Calculated properties

orthorhombic intermetallic TaW2(001) surface [Fmmm], thickness t = 6.8 Å; PW91 (remark: doubtful: it includes the strain energy of another functional's geometry); E_surf: 3.42 J m⁻²
rhombohedral Zn2STe(11-20) surface [R3m], thickness t = 4.0 Å; LDA (remark: doubtful: it includes the strain energy of another functional's geometry); E_surf: 0.40 J m⁻²
Ti2CN [R-3m], (11-20) surface, 7.5 Å film; WC (remark: doubtful: it includes the strain energy of another functional's geometry); E_surf: 3.57 J m⁻²
fcc Cu(111) surface, thickness t = 16.8 Å; PBE; E_surf: 1.26 J m⁻²; vs lab value: Cu (Fm-3m): mean surface energy 1.72 J/m² (polycrystal)
ferruccite (NaBF4) [Cmcm], (001) slab, thickness t = 13.7 Å; PBE+D3 (remark: doubtful: it includes the strain energy of another functional's geometry); E_surf: 0.22 J m⁻²
tetragonal cesium potassium fluoride (CsKF2) [P4/mmm], (110) slab, thickness t = 5.7 Å; r²SCAN+D3(BJ) (remark: doubtful: it includes the strain energy of another functional's geometry); E_surf: 0.19 J m⁻²
hcp Rh(11-20) surface, thickness t = 9.5 Å; rev-vdW-DF2 (remark: doubtful: it includes the strain energy of another functional's geometry); E_surf: 2.84 J m⁻²
fcc Au(110) surface, thickness t = 11.4 Å; PET-OMAD-S (machine-learned potential); E_surf: 1.22 J m⁻²; vs lab value: Au (fcc, Fm-3m): mean surface energy 1.4 J/m²
monoclinic palladium mercury cobalt oxide (Pd2HgCoO4) [C2/m], (100) slab, thickness t = 17.7 Å; PET-OMAD-S (machine-learned potential); E_surf: 1.66 J m⁻²
HfTi2N3 [P-3m1], (10-10) surface, 10.6 Å film; PBEsol; E_surf: 2.86 J m⁻²
orthorhombic barium iron sulfide (BaFe2S3) [Cmcm], (110) slab, thickness t = 20.3 Å; PBE (remark: doubtful); E_surf: 0.33 J m⁻²
δ-Al3Ni2(0001) surface, thickness t = 19.6 Å; PBE+D2 (remark: doubtful: it includes the strain energy of another functional's geometry); E_surf: 2.09 J m⁻²